MACE-MPA-0 (machine-learned potential) gives C₄HfSi₃ (space group #38) an average volume per atom of 12.0 A^3/atom.
r2SCAN meta-GGA gives iron monosilicide (space group #14) a shortest Si–X distance (X in the first shell) of 2.298 Å and a longest Si bond length in the first coordination shell of 2.781 Å.
r2SCAN meta-GGA predicts that AgCu₃O₄ (space group #65) has a ΔH_f of -0.55 eV/atom.
r2SCAN meta-GGA gives cadmium manganite (space group #74) (remark: doubtful) a CBM effective mass of 0.69 m0.
PET-OMAD-S (machine-learned potential) gives Sc3Cu2Cd (space group P4/mmm) a G_Hill of 39.20 GPa, a VRH-averaged elastic modulus E of 101.3 GPa, a C11 of 117.0 GPa, a C12 of 62.24 GPa, a C13 of 65.58 GPa and a C33 of 112.0 GPa.
RS-DDH predicts that oxygen (space group #12) (at p = 3 GPa) has a calculated E_gap of 2.13 eV.
HSE06 hybrid DFT gives YAlO3 (space group Pnma) (+1% biaxial strain in the (100) plane) a calculated minimum direct band gap of 7.274 eV.
r2SCAN+rVV10 predicts that tritin tetraoxide (space group #14) (under biaxial strain of +3% in the (100) plane) has a strain energy per atom of 13.71 meV atom⁻¹ and an average of the two in-plane principal stresses (tension taken as positive) of 4.577 GPa.